{"formula": "wurtzite zinc oxide", "case": "Pt-for-Zn substitution, charge +2, spin 1, about C3v symmetry, nucleus: O with 1 Pt at 2.01 Å and 3 Zn at 2.02 to 2.07 Å, 2.01 Å from the atom with the most spin, mean of 3 alike", "xc": "HSE06", "remark": "the ground state is unsure", "principal component of A(¹⁷O) with the smallest absolute value [MHz]": -4.48, "intermediate-magnitude principal value of the ¹⁷O hyperfine tensor [MHz]": -27.9, "largest-magnitude principal value of the ¹⁷O hyperfine tensor [MHz]": -51.3, "core spin-polarisation contribution to A_iso(¹⁷O) [MHz]": 19.6}
{"formula": "β-gallium oxide", "case": "Mg-for-Ga substitution, charge 0, spin 1/2, on the Ga site with 6 O at a mean 2.00 Å, about C1 symmetry, nucleus: O with 2 Ga at 1.81 to 1.82 Å and 1 Mg at 1.98 Å, 2.86 Å from the atom with the most spin", "xc": "HSE06", "principal component of A(¹⁷O) with the smallest absolute value [MHz]": -0.19, "intermediate-magnitude principal value of the ¹⁷O hyperfine tensor [MHz]": -0.35, "largest-magnitude principal value of the ¹⁷O hyperfine tensor [MHz]": -17.8, "core spin-polarisation contribution to A_iso(¹⁷O) [MHz]": 4.67}
{"formula": "monoclinic hafnium oxide", "case": "complex formed by a Si-for-Hf substitution and a N interstitial, charge 0, spin 1/2, about C1 symmetry, nucleus: O with 1 Si at 1.85 Å and 3 Hf at 2.21 to 2.49 Å, 2.68 Å from the atom with the most spin", "xc": "HSE06", "remark": "this charge is never the stable one", "principal component of A(¹⁷O) with the smallest absolute value [MHz]": -2.60, "intermediate-magnitude principal value of the ¹⁷O hyperfine tensor [MHz]": -2.82, "largest-magnitude principal value of the ¹⁷O hyperfine tensor [MHz]": -9.75, "core spin-polarisation contribution to A_iso(¹⁷O) [MHz]": 1.55}
{"formula": "alpha-quartz silica", "sg": "P3_221, trigonal", "case": "complex formed by a Ga-for-Si substitution and a P-for-Si substitution, charge -1, spin 1/2, about C1 symmetry, nucleus: O with 1 Si at 1.61 Å and 1 P at 1.69 Å, 1.69 Å from the atom with the most spin", "xc": "HSE06", "remark": "this charge is never the stable one", "principal component of A(¹⁷O) with the smallest absolute value [MHz]": -122, "intermediate-magnitude principal value of the ¹⁷O hyperfine tensor [MHz]": -124, "largest-magnitude principal value of the ¹⁷O hyperfine tensor [MHz]": -207, "core spin-polarisation contribution to A_iso(¹⁷O) [MHz]": 20.7}
{"formula": "ordered Hf0.5Zr0.5O2", "sg": "Pc, monoclinic", "case": "Mg-for-Hf substitution, polar orthorhombic phase, Hf and Zr in alternate (001) planes, charge -1, spin 1/2, about C1 symmetry, nucleus: O with 1 Hf at 1.99 Å, 1 Zr at 2.08 Å and 1 Mg at 2.16 Å, 2.67 Å from the atom with the most spin", "xc": "HSE06", "principal component of A(¹⁷O) with the smallest absolute value [MHz]": -0.02, "intermediate-magnitude principal value of the ¹⁷O hyperfine tensor [MHz]": -0.23, "largest-magnitude principal value of the ¹⁷O hyperfine tensor [MHz]": -19.2, "core spin-polarisation contribution to A_iso(¹⁷O) [MHz]": 5.13}
{"formula": "α-Al2O3", "sg": "R-3c", "case": "As on O's site, charge 0, spin 1/2, about C2 symmetry, nucleus: O with 4 Al at 1.88 to 1.98 Å, 2.77 Å from the atom with the most spin, mean of 2 alike", "xc": "HSE06", "principal component of A(¹⁷O) with the smallest absolute value [MHz]": -43.1, "intermediate-magnitude principal value of the ¹⁷O hyperfine tensor [MHz]": -43.2, "largest-magnitude principal value of the ¹⁷O hyperfine tensor [MHz]": -70.7, "core spin-polarisation contribution to A_iso(¹⁷O) [MHz]": 6.83}
{"formula": "IGZO (InGaZnO4)", "sg": "P2/m, monoclinic", "case": "complex formed by a Zn-on-Ga antisite and a Zn-on-Ga antisite, Ga and Zn ordered in rows, charge +1, spin 3/2, about Cs symmetry, nucleus: O with 3 Zn at 2.00 to 2.01 Å, with the most spin", "xc": "HSE06", "principal component of A(¹⁷O) with the smallest absolute value [MHz]": 23.2, "intermediate-magnitude principal value of the ¹⁷O hyperfine tensor [MHz]": 23.8, "largest-magnitude principal value of the ¹⁷O hyperfine tensor [MHz]": -101, "core spin-polarisation contribution to A_iso(¹⁷O) [MHz]": 35.8}
{"formula": "anatase titanium dioxide", "sg": "I4_1/amd, tetragonal", "case": "Fe-for-Ti substitution, charge +1, spin 3/2, about D2d symmetry, nucleus: O with 1 Fe at 1.86 Å and 2 Ti at 2.01 to 2.02 Å, 1.86 Å from the atom with the most spin, mean of 4 alike", "xc": "HSE06", "remark": "a lower, rearranged state exists", "principal component of A(¹⁷O) with the smallest absolute value [MHz]": 5.47, "intermediate-magnitude principal value of the ¹⁷O hyperfine tensor [MHz]": -8.14, "largest-magnitude principal value of the ¹⁷O hyperfine tensor [MHz]": -11.6, "core spin-polarisation contribution to A_iso(¹⁷O) [MHz]": 0.64}
{"formula": "cassiterite (tin dioxide)", "case": "complex formed by a N-for-O substitution and a H interstitial, charge +1, spin 1/2, about Cs symmetry, nucleus: O with 1 H at 0.98 Å and 3 Sn at 2.16 to 2.24 Å, 2.72 Å from the atom with the most spin", "xc": "HSE06", "remark": "a lower, rearranged state exists", "principal component of A(¹⁷O) with the smallest absolute value [MHz]": 4.60, "intermediate-magnitude principal value of the ¹⁷O hyperfine tensor [MHz]": 5.54, "largest-magnitude principal value of the ¹⁷O hyperfine tensor [MHz]": 5.95, "core spin-polarisation contribution to A_iso(¹⁷O) [MHz]": -0.51}
{"formula": "rock salt magnesium oxide", "case": "complex formed by a H interstitial and a H interstitial, charge +1, spin 1/2, about D2h symmetry, nucleus: O with 1 H at 1.11 Å and 4 Mg at 2.02 to 2.14 Å, with the most spin, mean of 2 alike", "xc": "HSE06", "remark": "this charge is never the stable one", "principal component of A(¹⁷O) with the smallest absolute value [MHz]": -152, "intermediate-magnitude principal value of the ¹⁷O hyperfine tensor [MHz]": -152, "largest-magnitude principal value of the ¹⁷O hyperfine tensor [MHz]": -269, "core spin-polarisation contribution to A_iso(¹⁷O) [MHz]": 30.5}
{"formula": "monoclinic zirconia", "case": "O self-interstitial, charge +1, spin 1/2, about C1 symmetry, nucleus: O with 3 Zr at 2.06 to 2.15 Å and 1 O at 2.32 Å, 2.32 Å from the atom with the most spin", "xc": "HSE06", "remark": "this charge is never the stable one", "principal component of A(¹⁷O) with the smallest absolute value [MHz]": -5.15, "intermediate-magnitude principal value of the ¹⁷O hyperfine tensor [MHz]": -5.57, "largest-magnitude principal value of the ¹⁷O hyperfine tensor [MHz]": -56.3, "core spin-polarisation contribution to A_iso(¹⁷O) [MHz]": 14.4}
{"formula": "sinoite (disilicon dinitride oxide)", "case": "complex formed by a missing O atom and a missing Si atom, charge -3, spin 1/2, about C1 symmetry, nucleus: O with 2 Si at 1.63 Å, 3.83 Å from the atom with the most spin", "xc": "HSE06", "principal component of A(¹⁷O) with the smallest absolute value [MHz]": -4.52, "intermediate-magnitude principal value of the ¹⁷O hyperfine tensor [MHz]": -4.60, "largest-magnitude principal value of the ¹⁷O hyperfine tensor [MHz]": -5.83, "core spin-polarisation contribution to A_iso(¹⁷O) [MHz]": 0.18}
{"formula": "hafnon (hafnium silicate)", "case": "complex formed by a N-for-O substitution and a missing O atom, charge 0, spin 1/2, about Cs symmetry, nucleus: O with 1 Si at 1.63 Å and 2 Hf at 2.14 to 2.22 Å, 3.5 Å from the atom with the most spin, mean of 2 alike", "xc": "HSE06", "remark": "this charge is never the stable one", "principal component of A(¹⁷O) with the smallest absolute value [MHz]": -4.65, "intermediate-magnitude principal value of the ¹⁷O hyperfine tensor [MHz]": -4.77, "largest-magnitude principal value of the ¹⁷O hyperfine tensor [MHz]": -12.8, "core spin-polarisation contribution to A_iso(¹⁷O) [MHz]": 1.92}